When cubic Cu3PdH (Pm-3m, no. 221) is calculated with r²SCAN, the highest vibration at Γ, without the longitudinal shift is 533 cm⁻¹, the lowest optical vibration is 137 cm⁻¹ and the frequency of H in step with its own copies is 528 cm⁻¹. We ran r²SCAN on cubic Mn2GdH6 (F-43m, no. 216) and found that its highest vibration at Γ, without the longitudinal shift is 1741 cm⁻¹, its lowest optical vibration is 109 cm⁻¹ and its frequency of H in step with its own copies is 1149 cm⁻¹. We ran r²SCAN on SrAg2Si2 (I4/mmm) and found that its highest vibration at Γ, without the longitudinal shift is 410 cm⁻¹, its lowest optical vibration is 87 cm⁻¹ and its frequency of Sr in step with its own copies is 120 cm⁻¹. When Tl3PbBr5 (P212121) is calculated with r2SCAN+rVV10, the highest vibration at Γ, without the longitudinal shift is 136 cm⁻¹, the strongest Raman line between 120 and 400 cm⁻¹ is 133 cm⁻¹, the scattering efficiency of the strongest Raman line between 120 and 400 cm⁻¹ is 315.7 10⁻⁹ per cm and steradian, the scattering efficiency of all the Raman lines between 120 and 400 cm⁻¹, longitudinal ones aside is 347.3 10⁻⁹ per cm and steradian and the share of the strongest Raman line between 120 and 400 cm⁻¹ in the spectrum's area is 22 %. When rhombohedral CaLi7Ge2 (R-3m, no. 166) is calculated with r²SCAN, the highest vibration at Γ, without the longitudinal shift is 442 cm⁻¹, the lowest optical vibration is 53 cm⁻¹ and the frequency of Ca in step with its own copies is 135 cm⁻¹.